Co7Pd3 (P-6m2), Fe substituting for Co (site 3 of 4), 14.3% Fe; r2SCAN+rVV10; density of states N(E) averaged over approximately EF ± 0.4 eV: 0.808 states/eV per atom; spin polarization near EF: -66.03 %; cell spin magnetic moment: 14.7 Bohr magnetons; highest spin moment of any atom: 3.074 Bohr magnetons
InAlBP3(11-20) (P3m1, No. 156), film thickness 5.6 Å; GW (G₀W₀@r2SCAN); computed minimum direct band gap: 1.754 eV
Na3NbSe4 (I-43m); r2SCAN meta-GGA; formation energy: -1.15 eV per atom
intermetallic PtPd2In (P4/mmm, No. 123), Au dopant on a Pd site (Au_Pd), 12.5% Au substitution; r2SCAN meta-GGA; cell length a: 4.026 angstrom; unit-cell parameter c: 4.018 angstrom; average distance from the impurity site to the 12 nearest atoms: 2.861 angstrom; relative change in volume per atom: 1.032 %
Ca3CrN3 (Cmcm); DFT-LDA; density of states N(E) averaged over approximately EF ± 0.4 eV: 0.438 states/eV per atom; spin polarization near EF: 23.00 %; highest spin moment of any atom: 0.637 Bohr magnetons
YPtAg, (010) film, about 14 Å thick (on the ordered crystal's own axes); DFT (PBEsol); density of states N(E) averaged over approximately EF ± 0.2 eV: 0.479 states/eV per atom
V3Ag2 (I4/mmm), (110) surface, 4.2 Å film; r2SCAN+SOC; vacuum work function: 4.36 eV
Na2CN2(010) (C2/m, No. 12), film thickness 19.8 Å; HSE06 hybrid DFT; surface energy per unit area: 0.29 J m-2